Calculated properties

We ran PBE on La2RuAlO6 [P4/mmm] (at 12 GPa) and found that its mean density of states in a window of roughly ±0.2 eV centred on EF is 0.336 states/eV per atom.
When hexagonal Ag2B3 [P6_3/mmc, No. 194] is calculated with LDA (remark: doubtful), the mean density of states in a window of roughly ±0.2 eV centred on EF is 0.342 states/eV per atom.
When trigonal InGaPSb [P3m1, No. 156] (+1.5% [1-100]/[11-20] shear strain) is calculated with PBEsol, the mean density of states in a window of roughly ±0.2 eV centred on EF is 0.176 states/eV per atom, the mean carrier speed at the Fermi energy is 3.518 10⁵ m/s, the energy relative to the unstrained structure is 0.311 meV/atom and the shear stress τ is 0.265 GPa.
We ran PBE on monoclinic HfWZr2Si4 [Pm, No. 6] and found that its mean density of states in a window of roughly ±0.2 eV centred on EF is 0.530 states/eV per atom.
When NbWMo [P3m1] (-2% biaxial strain in the (0001) plane) is calculated with PBE (remark: doubtful: the average over energy may be far from the value at the Fermi level itself, and can even change the other way), the mean density of states in a window of roughly ±0.2 eV centred on EF is 0.489 states/eV per atom.
When tetragonal InCuSn [I4/mmm, No. 139] is calculated with PBE, the mean density of states in a window of roughly ±0.2 eV centred on EF is 0.354 states/eV per atom.
We ran SCAN on hexagonal TaVN2 [P-6m2, No. 187] (+2.4% equibiaxial strain in (10-10), other strain components zero) (remark: doubtful) and found that its mean density of states in a window of roughly ±0.2 eV centred on EF is 0.063 states/eV per atom.
We ran optB88-vdW on a two-dimensional crystal of NbSe2 (uniaxial strain εyy = +1.5%, y in-plane and ⊥ shortest lattice vector) and found that its mean density of states in a window of roughly ±0.2 eV centred on EF is 0.951 states/eV per atom, its energy relative to the unstrained structure is 1.960 meV/atom and its 2D uniaxial stress σ (positive in tension) is 1.150 N/m.
When tetragonal RhCo2Ni [P4/mmm, No. 123] is calculated with WC, the mean density of states in a window of roughly ±0.2 eV centred on EF is 1.305 states/eV per atom, the mean carrier speed at the Fermi energy is 2.831 10⁵ m/s, the degree of spin polarisation around EF is -52.07 % and the largest atomic spin magnetic moment is 1.793 Bohr magnetons.
We ran r2SCAN on epsilon-TaN [P-62m, No. 189] (+1.5% equibiaxial strain in (10-10), other strain components zero) and found that its mean density of states in a window of roughly ±0.2 eV centred on EF is 0.090 states/eV per atom and its mean biaxial stress (tension positive) is 11.11 GPa.
We ran PBEsol on monoclinic FePtNi2 [P2/m, No. 10] and found that its mean density of states in a window of roughly ±0.2 eV centred on EF is 1.061 states/eV per atom, its mean carrier speed at the Fermi energy is 2.807 10⁵ m/s, its degree of spin polarisation around EF is -63.49 %, its largest atomic spin magnetic moment is 2.759 Bohr magnetons, its polarization-averaged intraband plasma energy is 5.689 eV and its ρ0λ averaged over transport directions is 7.021 10⁻¹⁶ Ω m².
In the lab, unstrained KCoF3 (perovskite, Pm-3m) shows an ordered moment of 3.3 μB (for Co). We ran PBEsol on perovskite KCoF3 (in the KCrF3 lattice) and found that its mean density of states in a window of roughly ±0.2 eV centred on EF is 0.982 states/eV per atom, its degree of spin polarisation around EF is -100 % and its largest atomic spin magnetic moment is 2.698 Bohr magnetons.
When monoclinic Fe6ZnGe [P2/m, No. 10] is calculated with LDA, the mean density of states in a window of roughly ±0.2 eV centred on EF is 0.626 states/eV per atom, the degree of spin polarisation around EF is -9.07 % and the largest atomic spin magnetic moment is 2.481 Bohr magnetons.
When monoclinic Ag2In [Cm, No. 8] is calculated with PBE, the mean density of states in a window of roughly ±0.2 eV centred on EF is 0.258 states/eV per atom.
When orthorhombic In4AsSb3 [Amm2, No. 38] (in the Ga4AsSb3 lattice) is calculated with PBEsol (remark: doubtful), the mean density of states in a window of roughly ±0.2 eV centred on EF is 0.026 states/eV per atom.
When orthorhombic CuCo2Ge2 [Pmma, No. 51] (-1.6% (100) biaxial strain) is calculated with PBE, the mean density of states in a window of roughly ±0.2 eV centred on EF is 0.583 states/eV per atom, the degree of spin polarisation around EF is -11.21 %, the largest atomic spin magnetic moment is 0.356 Bohr magnetons, the energy relative to the unstrained structure is 6.687 meV/atom and the mean biaxial stress (tension positive) is -5.231 GPa.